Simulation summary

Calculations on tetragonal YZnNiSn2 (#119) (on the lattice of YZnNiGe2) with r²SCAN (remark: without LO-TO splitting) yield a highest-frequency Γ mode without LO–TO splitting of 294 cm-1.
With GGA-PBEsol, we obtain for monoclinic Ba2O5I (#5) (on the lattice of Sr2O5I) (remark: without LO-TO splitting) a highest-frequency Γ mode without LO–TO splitting of 680 cm-1.